Calculated properties

A C atom (in a molecule with no bond to the surface; bonded to O and Co; one of 6 alike) of intact adsorbed dicobalt hexacarbonyl tert-butylacetylene on hydroxylated α-Al2O3(0001) slab carrying 15.3 bridging OH groups per square nanometer of surface (coverage 0.73 per nm²) was studied in HSE06 ΔSCF on r2SCAN+rVV10 geometries (remark: its lab check passed, but had no case like this; less sure, as electrons probably drifted into a level that the hole pulls down), where its core-level C 1s binding energy (from the vacuum level of the adsorbate-free surface, calibrated to one measured line) equals 292.69 eV.

Within PBEsol ΔSCF on r2SCAN+rVV10 geometries, a C atom (in C2H6In; bonded to 3 H and In; one of 2 alike) of the adsorbed product of the step O-H* + InMe3 → O-InMe2* + CH4 on α-quartz SiO2(10-10) carrying 7.6 nm⁻² of vicinal silanols (coverage 0.76 per nm²) (remark: its lab check passed, but had no case like this; the product may have lower forms) is found to have a core-level C 1s binding energy (from the vacuum level of the adsorbate-free surface, calibrated to one measured line) of 289.45 eV.

A C atom (bonded to 2 H, C and Zn, and to Zr of the surface) of intact adsorbed ZnEt2 on ZrO2(-111) (monoclinic, clean surface) (coverage 0.75 per nm²) was studied in r2SCAN ΔSCF on r2SCAN+rVV10 geometries (remark: its lab check passed, but had no case like this), where its core-level C 1s binding energy (from the vacuum level of the adsorbate-free surface, calibrated to one measured line) equals 288.52 eV.

Within HSE06 ΔSCF on r2SCAN+rVV10 geometries, a C atom (in C6H14O3V; bonded to 3 H and C; one of 4 alike) of the adsorbed product of the step Si-H* + VO(OiPr)3 → Si-VO(OiPr)2* + iPrOH on H-terminated Si(100)-(2×1) (one H per dimer atom) (coverage 0.85 per nm²) (remark: its lab check passed, but had no case like this; the product may have lower forms) is found to have a core-level C 1s binding energy (from the vacuum level of the adsorbate-free surface, calibrated to one measured line) of 289.71 eV.